Calculated properties

Q: What does GGA-PBEsol give for hexagonal IrAl$_3$ [P6$_3$/mmc, #194]?
A: The heat of formation is -0.65 eV atom⁻¹.

Experiment gives RbBr (Fm-3m) a band gap of 7.4 eV (rocksalt).
Task: estimate the HSE06@PBE result for rock-salt RbBr [Fm-3m].
Answer: calculated band-gap energy 5.47 eV

Task: estimate the mBJ result for beta-SrCN2 [R-3m] (+1.6% biaxial strain in the (0001) plane) (remark: doubtful).
Answer: m$_e$* 0.75 m0

In experiments on unstrained ZnGeN2 (orthorhombic, Pna21), the band gap is 3.3 eV.
Task: estimate the GGA-PBEsol result for rhombohedral ZnGeN$_2$ [R$\bar{3}$m, #166] ((0001) plane strained biaxially by -2.4%).
Answer: calculated band-gap energy 0.99 eV

Experimentally, unstrained SiC (3C, F-43m) has a density of 3.2 g/cm³ (300 K).
Q: What does GGA-PBEsol give for 3C-SiC [F$\bar{4}$3m, #216] (+1% strain applied along the [001] axis)?
A: The density ρ is 3.206 g cm⁻³, the average nearest-neighbor distance is 1.889 Å, the shortest Si–neighbor distance in the first coordination shell is 1.889 Å, the distance from Si to its farthest first-shell neighbor is 1.889 Å and the mean lateral strain ε$_{lat}$ is -0.254 %.

Q: What does PET-OMAD-S (machine-learned potential) give for cubic ordered Na$_{1.25}$Li$_{0.75}$Te [P$\bar{4}$3m, #215]?
A: The heat of formation is -0.91 eV atom⁻¹.

Q: What does WC give for cubic ZnIn$_2$ [Fm$\bar{3}$m, #225]?
A: The DOS within ~0.2 eV of E$_F$ is 0.350 states/eV per atom.

Q: What does PET-MAD-S 1.6+D3(BJ) (machine-learned potential) give for rhombohedral ZrSiC$_2$ [R3m, #160]?
A: The G$_{VRH}$ is 59.98 GPa, the modulus of elasticity (Hill average) is 159.9 GPa, the elastic stiffness constant C$_{11}$ is 277.6 GPa, the elastic stiffness constant C$_{12}$ is 76.07 GPa, the elastic stiffness constant C$_{13}$ is 97.34 GPa and the elastic stiffness constant C$_{33}$ is 348.1 GPa.

Q: What does GGA-PBEsol give for rhombohedral ordered Sc$_{0.5}$Al$_{0.5}$N [R$\bar{3}$m, #166]?
A: The bulk elastic modulus is 233 GPa.

Task: estimate the GGA-PBEsol result for cubic ZrCu$_2$Al [Fm$\bar{3}$m, #225] (at the lattice parameters of ZrPd$_2$Al).
Answer: average nearest-neighbor distance 2.765 Å and mean distance between the copper site and the 8 closest atoms 2.765 Å

Task: estimate the PET-OMat-S (machine-learned potential) result for cubic MgCu$_2$Ge [Fm$\bar{3}$m, #225] (remark: without LO-TO splitting).
Answer: highest-frequency Γ mode without LO–TO splitting 257 cm⁻¹

Experiment gives MgTe (P63mc) a band gap of 3.49 eV (β, wurtzite, direct).
Q: What does GW (G₀W₀@PBE) give for wurtzite MgTe?
A: The calculated band-gap energy is 3.71 eV.